Within r2SCAN+rVV10, a surface Si atom (bonded to Si and Ge, and to 2 O of the adsorbate; level with the adsorbate-free surface's top heavy atom) beside intact adsorbed O3 on Si0.5Ge0.5(100)-(2×1), with one H on each dimer atom (coverage 0.82 per nm²) (remark: one random arrangement of the alloy; at best metastable, as a reacted form is lower; a bond of the surface opens) is found to have a bond length Si-Si of 2.35 Å, a bond length Si-Ge of 2.39 Å and a bond length Si-O (to the adsorbate) of 1.70 Å.
Within r²SCAN, the Bi_Si–Si_i pair in Si (defect charge -1, Cs point symmetry) (remark: further local modes may be missing) is found to have a bond length Si-Si (the shortest at the defect, 64-site cell, one k-point) of 2.252 Å and a net spin moment of 0 μB.